{"formula": "C6H16ClN", "sg": "P31c", "xc": "r2SCAN+rVV10", "average Bader volume of C [Å³]": 9.3, "average Bader volume of H [Å³]": 6.1, "average Bader volume of N [Å³]": 8.6, "average Bader volume of Cl [Å³]": 33.5}
{"formula": "Y8PtIn2", "sg": "C2/m", "xc": "r2SCAN", "average Bader volume of Y [Å³]": 23.2, "average Bader volume of Pt [Å³]": 43.0, "average Bader volume of In [Å³]": 44.1}
{"formula": "Ti6RhAl2", "sg": "P-62m", "xc": "r2SCAN", "average Bader volume of Ti [Å³]": 13.3, "average Bader volume of Rh [Å³]": 24.4, "average Bader volume of Al [Å³]": 23.0}
{"formula": "GdNa9S12Si4", "sg": "C2", "xc": "r2SCAN", "average Bader volume of Na [Å³]": 9.5, "average Bader volume of Gd [Å³]": 17.4, "average Bader volume of Si [Å³]": 8.7, "average Bader volume of S [Å³]": 35.2}
{"formula": "MoGaAl4 intermetallic", "sg": "P6_322", "xc": "r2SCAN", "average Bader volume of Mo [Å³]": 23.1, "average Bader volume of Ga [Å³]": 17.8, "average Bader volume of Al [Å³]": 12.5}
{"formula": "AsCs3S11Ta2", "sg": "P2_1/c", "xc": "r2SCAN+rVV10", "average Bader volume of Cs [Å³]": 37.6, "average Bader volume of Ta [Å³]": 12.1, "average Bader volume of As [Å³]": 21.6, "average Bader volume of S [Å³]": 28.8}
{"formula": "rubidium yttrium sulfide RbYS4", "sg": "P4/nbm", "xc": "r2SCAN", "average Bader volume of Rb [Å³]": 28.3, "average Bader volume of Y [Å³]": 14.3, "average Bader volume of S [Å³]": 25.8}
{"formula": "GaO8Sb2Tl", "sg": "Cmmm", "xc": "r2SCAN", "average Bader volume of Tl [Å³]": 14.4, "average Bader volume of Ga [Å³]": 7.2, "average Bader volume of Sb [Å³]": 9.3, "average Bader volume of O [Å³]": 12.9}
{"formula": "Y4RhZn2Al intermetallic", "sg": "R-3m", "xc": "r2SCAN", "average Bader volume of Y [Å³]": 16.7, "average Bader volume of Rh [Å³]": 31.3, "average Bader volume of Zn [Å³]": 24.8, "average Bader volume of Al [Å³]": 28.8}
{"formula": "lithium propanoate", "sg": "P2_1/c", "xc": "r2SCAN+rVV10", "average Bader volume of Li [Å³]": 3.0, "average Bader volume of H [Å³]": 7.4, "average Bader volume of C [Å³]": 7.9, "average Bader volume of O [Å³]": 16.7}
{"formula": "V5Cr4Ru intermetallic", "sg": "P4/mmm", "xc": "r2SCAN", "average Bader volume of V [Å³]": 11.0, "average Bader volume of Cr [Å³]": 13.8, "average Bader volume of Ru [Å³]": 17.9}
{"formula": "Br2O11Te4Zr2", "sg": "P-1", "xc": "r2SCAN+rVV10", "average Bader volume of Zr [Å³]": 9.9, "average Bader volume of Te [Å³]": 18.9, "average Bader volume of Br [Å³]": 35.2, "average Bader volume of O [Å³]": 15.0}